## CdZnAlIn3O8 (#160)
optPBE-vdW results
remark: doubtful: the cell and its end members may not have kept one structure
ΔE_mix vs. R3m CdZnIn4O8 and R3m CdZnAl4O8: 60.47 meV/atom